DFT results

NbW2 (space group P-3m1, trigonal) | rev-vdW-DF2 | DOS within ~0.2 eV of E_F 0.453 states/eV per atom | average Fermi velocity 7.897 10⁵ m/s